DFT results

DFT-r2SCAN predicts that La3BiO6 (R-3) (gap: HSE06, wavelength: 589, thickness: 500) has a calculated Kane energy parameter of the lowest vertical band-to-band transition of 0.01 eV.